## Rb₂NaNF₆ [#225]
PBEsol results
volume per atom: 14.0 A^3/atom

## RbNa₂VO₄ [#121], same cell size and shape as KNa₂VO₄
SCAN+rVV10 results
electron band mass: 2.25 m_0

## stannite-type Cu₂ZnSiS₄
PET-OMat-S (machine-learned potential) results
G_VRH: 36.92 GPa
Young's modulus E in the Hill approximation: 96.05 GPa
polycrystalline Poisson's ratio ν (Hill average): 0.301
longitudinal acoustic velocity (polycrystalline average): 5.729 km s⁻¹
polycrystalline transverse sound velocity: 3.057 km s⁻¹
elastic Debye temperature θD: 385.6 K

## Pb₂HgS₂Te [#8]
PBEsol results
mass per unit volume: 7.878 g/cc
mean NN distance: 2.699 Å
lattice parameter a: 17.47 Å
b lattice parameter: 4.335 Å
unit-cell parameter c: 4.605 Å
β angle of the conventional unit cell: 102.7 degrees

## ZrPtSe₄ [#10]
r2SCAN+D3(BJ) results
volume per atom: 23.4 A^3/atom

## BaCaRh₄In₂ [#10]
LDA results
DOS within ~0.2 eV of EF: 0.767 states/eV per atom

## Ti₅WCo₄ [#123]
PBEsol results
formation energy from the elements: -0.32 eV per atom

## Sn₂SiPTe₂ [#115], same cell size and shape as Ti₂SiPTe₂
optB88-vdW results
DOS within ~0.2 eV of EF: 0.448 states/eV per atom

## GeRuSi [#62]
LDA results
remark: doubtful: it includes the strain energy of another functional's geometry
formation energy from the elements: -0.30 eV per atom

## SrLuF5 [C2/c]
HSE06 results
volume per atom: 13.5 A^3/atom

## TiV₂Co [#71]
HSE06 results
frequency of the lowest Γ-point optical mode (negative values denote imaginary frequencies): 189.2 cm^-1

## MgPd₂Ga [#225]
r2SCAN results
formation energy from the elements: -0.71 eV per atom

## Cs3Rb2AuSbAs [R3m]
PBEsol+D3 results
theoretical E_gap: 0.70 eV

## C₆H₂Cl₂O₄ [#14], -2% equibiaxial strain in (001)
r2SCAN results
directional harmonic mean hole mass ⟨1/mh*⟩⁻¹: 3.442 m_0

## TiSi3NbC5 [P3m1], -0.5% uniaxial strain along [0001]
optB88-vdW results
theoretical E_gap: 0.00 eV

## PdTa₂Te₅Se [#8]
rVV10 results
theoretical E_gap: 0.00 eV